| crystal | case | functional | remark | result |
|---|---|---|---|---|
| Cl-covered Ge(110) | neutral Pb atom on Ge's site, 1.36 nm² cell | ωB97M-V//r2SCAN+rVV10 | r2SCAN+rVV10 missed its lab check; includes the strain of a crowded layer | 6th-to-2nd-layer segregation energy, negative when segregation is favoured -0.08 eV; E_seg(6→3), negative = favourable -0.07 eV; E_seg(6→4), negative = favourable -0.04 eV |
| H-terminated AlN(000-1) | neutral Ga atom on Al's site, H-covered to 0.75 monolayer, 1.00 nm² periodic surface cell | ωB97M-V//r2SCAN+rVV10 | r2SCAN+rVV10 missed its lab check | 6th-to-2nd-layer segregation energy, negative when segregation is favoured -0.07 eV; E_seg(6→4), negative = favourable -0.01 eV |
| clean AlN(0001)-(2×2) surface with Al adatoms | neutral P atom on N's site, A_cell = 1.00 nm² | r2SCAN+rVV10 | this method missed its lab check | segregation energy from the sixth atomic layer to the second atomic layer (negative if favourable) -2.18 eV |
| clean (111) surface of germanium in its 2×2 adatom reconstruction | neutral Sb atom on Ge's site, in-plane supercell area 1.66 nm² | RPBE//r2SCAN+rVV10 | r2SCAN+rVV10 missed its lab check; its electronic state is in doubt | 6th-to-2nd-layer segregation energy, negative when segregation is favoured -0.57 eV |